[r2SCAN+rVV10] α-cristobalite SiO2(101) with 4.9 single silanols per nm², band of the C-C stretch of CH bonded to two C and Ru (the lower in wavenumber of 2 such; one mode per cell) at the reacting site before the step O-Ru(C5H5)* + H2O → O-Ru(OH)* + CpH (earlier: RuCp2 binds at O-H and loses Cp as CpH), 1.6 nm² cell (remark: not checked against measurements): IR intensity per cell with the field normal to the surface = 5.0 km/mol